First-principles data

Task: estimate the r²SCAN0 result for triclinic As4Co3P4Rh (P1, no. 1) (remark: doubtful: it includes the strain energy of another functional's geometry).
Answer: energy of mixing from RhAsP and CoAsP in the P21/c structure 16.52 meV/atom